[r2SCAN+rVV10] film of Fe(110) on Sc2Si2O7(111): interface distance d_int = 1.43 angstrom
[r2SCAN+rVV10 with HSE06 band edges] MoSi2N4/PtSe2 heterobilayer (remark: this method failed a lab check: barrier for holes): valence band step from MoSi2N4 to PtSe2 = 0.152 eV
[r2SCAN+rVV10 with HSE06 band edges] Hf(0001) on YF3(111) (β-YF3 structure): Ec − EF at the interface = 2.87 eV
[r2SCAN+rVV10] Mo2C(111) (Pbcn) covered by TaP(103) (I4_1md): work of separation (WoS) = 3.55 J/m2, minimum atom–atom distance between film and substrate = 2.33 angstrom, contact potential = 0.77 eV